First-principles data

compound & symmetry & system & functional & mean outward NN displacement Δr around the defect [Å] & maximum host-atom displacement [Å] \\
\hline
Pt$_3$Fe & P4/mmm & neutral platinum monovacancy ($\mathrm{V_{Pt}}$) (site 2 of 2), 32-atom cell & DFT-PBE & -0.056 & 0.058 \\
ordered Mg$_{0.2}$Zn$_{0.8}$O & R3m & neutral oxygen monovacancy ($\mathrm{V_{O}}$) (site 4 of 5), 30-atom cell & DFT-PBE & -0.187 & 0.261 \\
Ti3CN2 & P-3m1 & neutral C-on-N antisite, 24-atom cell & DFT-PBE & -0.010 & 0.017 \\
rocksalt tin telluride & - & neutral tin monovacancy ($\mathrm{V_{Sn}}$), 32-atom cell & DFT-PBE & 0.024 & 0.048 \\